DFT results

PBEsol ΔSCF on r2SCAN geometries run on beta-Si3N4 (P63/m), Hf on Si's site next to P on Si's site, charge -1, atom: N with 1 P at 1.62 Å, 1 Si at 1.69 Å and 1 Hf at 2.04 Å, 1.6 Å from the defect (remark: such values missed their lab check) finished: N 1s BE shift referenced to the same crystallographic site in the pristine host = -0.69 eV, ΔEB(N 1s) relative to the perfect-crystal N site average = -0.98 eV
r2SCAN ΔSCF on r2SCAN+rVV10 geometries run on clean, distorted cubic TaN(100) surface, N atom (bonded to O, and to Ta of the surface) of intact adsorbed NO, coverage 0.65 × 10¹⁴ cm⁻² (remark: not checked against measurements; the thin slab distorts; the surface is metastable, as it has a lower form; the slab is probably too thin, so it may be 0.4 eV off; a bond of the surface opens) finished: N 1s BE shift from N with 3 bonded H neighbors in NH3 vapor (WF of the adsorbate-free surface added) = -4.62 eV, initial-state N 1s binding energy shift (vs. N bound to 3 H in gaseous NH3, work function of the adsorbate-free surface added) = 0.71 eV, final-state (FS) term of the N 1s CLS (ref. N bound to 3 H in NH3 gas, adsorbate-free surface WF added) = -5.33 eV
PBEsol ΔSCF on r2SCAN+rVV10 geometries run on F-terminated amorphous SiO2 (4.1 F nm⁻²), N atom (bonded to H and 2 C, and to Si of the surface) of intact adsorbed HNMe2, coverage 0.69 × 10¹⁴ cm⁻² (remark: not checked against measurements; one small patch, and a learned potential made the glass; the surface is metastable, as it has a lower form) finished: N 1s binding energy shift referenced to N bonded to H and 2 C in gaseous HNMe2 = 2.04 eV
r2SCAN ΔSCF on HSE06 geometries run on Si3N4 on polar Al0.25Ga0.75N surfaces, N atom (bonded to 3 Si at 1.66 to 1.76 Å; 5.3 Å from the defect's centre; 5.4 Å into the amorphous Si3N4 from the interface at the metal face (0001) of Al0.25Ga0.75N) at an N vacancy (charge -1; 3.7 Å into the amorphous Si3N4 from the interface at the N face (000-1) of Al0.25Ga0.75N) in a stack (remark: atoms' shifts narrowly missed their lab check; one small model of the interface; includes this model's interface dipole) finished: shift in the nitrogen 1s core-electron binding energy from its mean inside the pristine Al0.25Ga0.75N = 0.35 eV
PBEsol ΔSCF on r2SCAN geometries run on periclase (magnesium oxide), F–N defect pair (F_O–N_O), charge 0, atom: N with 6 Mg at 2.04 to 2.08 Å, part of the defect (remark: such values missed their lab check) finished: N 1s core-level binding energy shift relative to substitutional N on the O site in charge state -1 = 0.55 eV
PBEsol ΔSCF on r2SCAN+rVV10 geometries run on AlN(10-10), with one NH2 on each top Al and one H on each top N, N atom (in C4H13N2Si; bonded to 2 C and Si; accepting an H bond from N; one of 2 alike) of the adsorbed product of the step N-H* + SiH(NMe2)3 → N-SiH(NMe2)2* + HNMe2, coverage 1.08 per nm² (remark: not checked against measurements; the product may have lower forms) finished: N 1s core-electron binding energy shift (ΔCEBE) from N attached to 2 C and one Si in gaseous (Me2N)3SiH = -1.17 eV
HSE06 ΔSCF on r2SCAN geometries run on cubic gallium phosphide, N–O defect pair (N_P–O_P), charge -1, atom: N with 4 Ga at 2.01 to 2.08 Å, part of the defect (remark: such values missed their lab check; one k-point can split like atoms by about 0.3 eV) finished: N 1s core-level binding energy shift relative to substitutional N on the P site in charge state 0 = -0.57 eV
HSE06 ΔSCF on r2SCAN+rVV10 geometries run on bare Ge(100) in the p(2×2) buckled-dimer reconstruction, N atom (bonded to 2 C and Hf; one of 2 alike) of intact adsorbed Hf(NMe2)4, coverage 0.78 × 10¹⁴ cm⁻² (remark: not checked against measurements) finished: N 1s binding energy minus that of N bonded to 2 C and one Hf in Hf(NMe2)4 gas = 0.02 eV